First-principles data

## CSe2 (space group P-3m1)
DFT-LDA results
heat of formation: 1.33 eV per atom

## I6 Mg1 Pb2 (space group C2/m, #12)
SCAN0 results
calculated direct band gap: 4.294 eV

## MgAg2GeSe4 (space group Ama2)
PET-MAD-S 1.6 (machine-learned potential) results
heat of formation: -0.54 eV per atom

## In1 N8 Sc1 Y6 (space group P2/m, #10)
HSE06 hybrid DFT results
unit-cell edge length a: 5.902 Å
b-axis length: 3.402 Å
cell parameter along the c axis: 11.20 Å
mass per unit volume: 6.037 g cm⁻³
average nearest-neighbor distance: 2.382 Å
β (conventional cell): 99.86 degrees

## AlN (space group F-43m), +1.5% shear strain between [110] and [001]
DFT-LDA results
remark: doubtful
electron effective mass m*: 0.37 mₑ

## Al2Ti2O7 (space group C2/c), +2.25% uniaxial strain along [001]
rev-vdW-DF2 results
calculated electronic band gap: 3.75 eV

## Ba1 Sb1 Sr1 (space group I4/mmm, #139)
r2SCAN meta-GGA results
unit-cell edge length a: 5.079 Å
cell parameter along the c axis: 18.50 Å
mass per unit volume: 4.826 g cm⁻³
average nearest-neighbor distance: 3.417 Å

## C1 Cl1 N1 (space group Imm2, #44)
rVV10 results
remark: doubtful
electron effective mass m*: 1.08 mₑ

## Ag1 As1 Ba1 O4 (space group P4̄2c, #112), in the unit cell of BaAgPO₄
HSE06 hybrid DFT results
strong-absorption onset (α = 10 μm⁻¹): 6.206 eV
optical reflectivity at a wavelength of 589 nm: 6.763 %
refractive index at a wavelength of 589 nm: 1.703
extinction coefficient κ (λ = 589 nm): 0.000
refractive index at a wavelength of 193 nm: 1.986
extinction coefficient κ (λ = 193 nm): 0.186

## Ti2Mo3 (space group R-3m)
r2SCAN+SOC results
remark: doubtful: it includes the strain energy of another functional's geometry
heat of formation: -0.15 eV per atom

## Ag1 In3 Ni1 Rh1 (space group Amm2, #38), (001) plane strained biaxially by +1%
r2SCAN meta-GGA results
electronic density of states near the Fermi level (within about 0.2 eV): 0.411 states/eV per atom
avg. in-plane stress (+ = tension): 1.829 GPa

## hexagonal cerium(III) oxide, (112̄0) plane strained biaxially by -4.5%
DFT (PBEsol) results
spin polarisation near the Fermi level: 92.12 %
maximum spin magnetic moment on a single atom: 0.886 μ_B
strain-induced change in total energy: 38.06 meV atom⁻¹
avg. in-plane stress (+ = tension): -9.244 GPa